Simulation summary

Within r2SCAN with HSE06 band edges, Te-site As in orthorhombic FeTe2 (defect formation energy minimized over growth conditions) is found to have a ΔEf(q = 0) with the Fermi energy at the VBM of 0.77 eV and a ΔEf(q = -1) with the Fermi energy at the VBM of 0.78 eV.